DFT results

Q: What does HSE06 give for the point defect Ga_Si (site 6 of 9) in trigonal Sn₂Si₉C (P3m1, No. 156) (1 in 27)?
A: The ΔE_sub is 0.1 eV.

Q: What does HSE06 give for a neutral Te vacancy in Sc2BiTe (R-3m) (28-atom cell, from the pure elements) (remark: doubtful: it includes the strain energy of another functional's geometry)?
A: The E_f is 3.9 eV.

Task: estimate the PBEsol result for orthorhombic GaRuMg (Amm2, No. 38).
Answer: K_0 134 GPa

Task: estimate the HSE06 result for rhombohedral SnAlS₂ (R-3m, No. 166) (remark: doubtful: it includes the strain energy of another functional's geometry).
Answer: formation enthalpy -0.8 eV/atom

Task: estimate the PBEsol result for orthorhombic AuPd (Pmma, No. 51).
Answer: DOS within ~0.4 eV of E_F 0.927 states/eV per atom

Task: estimate the r2SCAN+D3(BJ)-ATM result for a neutral Bi vacancy in AuBiO2 (C2/m) (32-atom cell, from the pure elements) (remark: doubtful: it includes the strain energy of another functional's geometry).
Answer: E_f 4.6 eV

Task: estimate the MEAM (force field) result for the (110) surface of L10 FeNi (P4/mmm) (3.5 Å film).
Answer: surface formation energy 2.1 J/m^2

Task: estimate the SOGGA result for the point defect V_O× (site 4 of 5) in orthorhombic Ti₄La₃O₁₂ (Amm2, No. 38) (38-atom cell, from the pure elements) (remark: doubtful: it includes the strain energy of another functional's geometry).
Answer: E_f 6.1 eV

Q: What does LC-ωPBE give for C substituting for N (next to 3 Al and 1 Ga) in In2Ga3Al2N7 (Cm) (1 in 21)?
A: The computed electronic gap between occupied and empty levels is 6.264 eV, the total spin magnetic moment of the cell is 1 μ_B and the highest spin moment of any atom is 0.504 μ_B.

Task: estimate the LDA result for cubic trivanadium silicide.
Answer: formation enthalpy -0.5 eV/atom
As measured, it has a formation enthalpy of -36.9 kcal/mol, or -0.4 eV/atom (298 K).

Task: estimate the r²SCAN result for the point defect S_O in rhombohedral GaLa₃O (R-3m, No. 166) (1 in 7) (remark: doubtful).
Answer: ΔE_sub 3.1 eV

Q: What does MACE-MPA-0 (machine-learned potential) give for monoclinic Sn₄Y₃La (Cm, No. 8)?
A: The polycrystalline shear wave velocity is 2.260 km/s and the Debye temperature from elastic constants is 244.0 K.

Task: estimate the r2SCAN+D3(BJ)-ATM result for the point defect Bi_Mg (site 2 of 2) in orthorhombic HgMg₃S₄ (Pmn2₁, No. 31) (1 in 12).
Answer: total spin magnetic moment of the cell 1 μ_B and highest spin moment of any atom 0.321 μ_B

Task: estimate the SCAN+rVV10 result for the point defect Sᵢ× in rhombohedral Sn₃TiS₇Se (R3m, No. 160) (24-atom cell) (remark: doubtful: the cell, or its vacuum, may be too small for this result).
Answer: computed largest eigenvalue gap in the neighborhood of the Fermi level 0.429 eV and computed electronic gap between occupied and empty levels 0.429 eV

Q: What does PBEsol give for trigonal TiNb₂SiC₄ (P3m1, No. 156)?
A: The DOS within ~0.4 eV of E_F is 0.422 states/eV per atom.

Q: What does EAM (force field) give for Zr2Pd3NiAl2 (P3m1)?
A: The elastic tensor component C11 is 124.4 GPa, the elastic tensor component C12 is 124.9 GPa, the elastic tensor component C13 is 94.11 GPa, the elastic tensor component C33 is 201.9 GPa and the elastic tensor component C44 is 24.36 GPa.

Q: What does PBEsol give for the point defect Hg_Al in orthorhombic Al₂Cu₅Ni (Fddd, No. 70) (1 in 8)?
A: The DOS within ~0.4 eV of E_F is 0.378 states/eV per atom.

Task: estimate the PBEsol result for a (1 0 0)-oriented tetragonal BiHfMg surface (P4/nmm, No. 129) (8.7 Å film).
Answer: E_vac − E_F 4.0 eV

Task: estimate the MN12-SX result for the point defect V_Y× (next to 2 Se and 4 Si) in tetragonal Y₂SiSe (P4/mmm, No. 123) (32-atom cell).
Answer: DOS within ~0.4 eV of E_F 0.268 states/eV per atom

Q: What does r²SCAN give for a (1 0 0)-oriented monoclinic Pb₂AgClBr₄ surface (C2/m, No. 12) (5.9 Å film)?
A: The surface formation energy is 0.3 J/m^2.

Q: What does rMS-RPBEl give for a (0 0 1)-oriented orthorhombic CuPt₂ surface (Cmcm, No. 63) (7.7 Å film)?
A: The DOS within ~0.2 eV of E_F is 1.023 states/eV per atom.

Task: estimate the vdW-DF-C09 result for the point defect N_C× in cubic Zr₃HfCN₃ (Pm-3m, No. 221) (32-atom cell, from the pure elements) (remark: doubtful: it includes the strain energy of another functional's geometry).
Answer: E_f -2.3 eV

Q: What does BEEF-vdW give for monoclinic Sn₂PtLa₂ (C2/m, No. 12)?
A: The DOS within ~0.2 eV of E_F is 0.649 states/eV per atom.

Task: estimate the r²SCAN result for a (0 1 0)-oriented monoclinic zirconium(IV) telluride surface (C2/m, No. 12) (11.6 Å film).
Answer: DOS within ~0.2 eV of E_F 0.205 states/eV per atom